Computed values

MoCl5 adsorbed on a full inhibitor layer of butylphosphonic acid (bound by BuPO3H2 → PC4H10O3* + ½ H2; 5.7 per nm²), less one molecule per cell, on bare Ru(0001) (1.57 nm² cell) was studied in r2SCAN+rVV10 (remark: the adsorbed precursor is ionized, so this holds only at about one per cell; the reference layer relaxed to a lower form), where its d_min(Cl_molecule–H_inhibitor) equals 2.76 Å, its z(Mo, precursor) − z(top heavy atom, undisturbed layer) equals 0.8 Å and its Bader net charge of the adsorbate equals -0.75 e.